Calculated properties

When a C atom (in C9H22O4V; bonded to H, O and 2 C; one of 3 alike) of the adsorbed product of the step O-H* + VO(OiPr)3 → O-V(OH)(OiPr)3* on SiO₂(101) (α-cristobalite, single SiOH: 4.9 nm⁻²) (surface coverage 0.61 nm⁻²) is calculated with r2SCAN on r2SCAN+rVV10 geometries (remark: the product may have lower forms), the Q_Bader of C (ground state) is 0.44 e, the Bader charge on C in the core-hole state, including the charge of the hole is -0.57 e, the gain in QTAIM electron population of the adsorbate due to the core hole (exaggerates the charge transfer) is 0.12 and the initial-state ΔBE(C 1s) range across like atoms (max − min) is 0.25 eV. We ran rev-vdW-DF2 on Ir(CH2CHCHCH2)Cp adsorbed on Ir(211) precovered with 7.7 NH per nm² (lateral cell area: 1.82 nm²) and found that its shortest adsorbate-surface Ir-Ir bond length is 2.67 angstrom, its shortest interfacial C–Ir bond, adsorbate C to surface Ir is 2.13 angstrom, its length of the longest Ir-C bond within the adsorbed species is 2.32 angstrom and its longest C–C bond in the adsorbed species is 1.48 angstrom. When Ni on Mo's site in 2H-MoSe2 in P63/mmc is calculated with HSE06 (remark: less sure for a partly filled d or f shell; this method missed its lab check), the E(0/-) - E_VBM is 0.58 eV and the E_CBM - E(0/-) is 0.83 eV. We ran r2SCAN on a Zn atom (bonded to 4 O; 3.34 Å from the defect) at interstitial H (charge -1; as a hydroxyl; nearest metals In at 2.4 Å, In at 2.6 Å, Zn at 2.6 Å, Zn at 2.8 Å and Ga at 2.9 Å) in InGaZnO₄ quenched into the amorphous state at 270 K ps⁻¹ (remark: not checked against measurements; a learned potential made the glass; it may ionize in a larger cell; metals trap two of the electrons, and in HSE06 such forms are almost never as stable as charge +1; includes a lasting rearrangement of the glass; without the cell's charged background, about 0.2 eV higher per unit of positive charge; with the core hole its sign may differ) and found that its initial-state contribution to the Zn 1s binding energy shift from the average over Zn atoms in the defect-free film is 0.00 eV and its Zn 1s BE shift (initial state only, same atom, defective minus pristine) is -0.29 eV. When V/1H-WS₂ free-standing monolayer with a four-S vacancy cluster made of two adjacent empty columns (one V atom) is calculated with RPBE on r2SCAN+rVV10 geometries (remark: the same calculation in r2SCAN+rVV10 missed its lab check), the E_TS − E_free atom for penetration through the sheet is -1.54 eV and the energy relative to an adatom on the pristine sheet at the transition state for passing through is 0.01 eV. We ran r2SCAN on a single F atom in the nickel vacancy (V_Ni), shifted away from the vacancy centre, in intermetallic NiAl in Pm-3m (CsCl structure, 108-atom host supercell) and found that its second principal value P_2 of the elastic dipole tensor is 2.8 eV and its max. elastic dipole eigenvalue P_max is 6.4 eV. We ran LDA on r2SCAN+rVV10 geometries on an antipolar o-Hf₀.₅Zr₀.₅O₂ (210) film (Pbca, freestanding, 8 cation layers thick) (3 H₂O adsorbed on each side of the slab per 73 Å² cell, Hf and Zr on alternating planes, indexed to a 10.0 × 5.2 × 5.1 Å bulk cell) (remark: the same calculation in r2SCAN+rVV10 missed its lab check) and found that its surface energy per unit area (mean of both faces, relative to the crystal and free H2O at 0 K) is 0.45 J/m2 and its adsorption energy per H₂O relative to the bare film (negative if favorable) is -2.030 eV. We ran r2SCAN on β-Ga2O3 (space group C2/m) doped with 1.6×10²¹ cm⁻³ Pb (4.17% substitution on the Ga sublattice) (r2SCAN cell dimensions of the dopant-free crystal, periodic neutral dopants on 6-coordinate sites with O ligands, local point group m, spin-orbit effects excluded) (remark: not checked against measurements; another form is close in energy, and other methods may prefer it; its carriers are neither clearly free nor bound) and found that its calculated mean energy of the minority-spin Pb s level in the gap (above the valence band edge) is 2.89 eV, its calculated bottom of the minority-spin Pb s level in the gap (above the valence band edge) is 2.51 eV, its calculated top of the minority-spin Pb s level in the gap (above the valence band edge) is 3.01 eV, its filling of the minority-spin Pb s level in the gap is 2 % and its share on Pb of the minority-spin Pb s level in the gap is 37 %.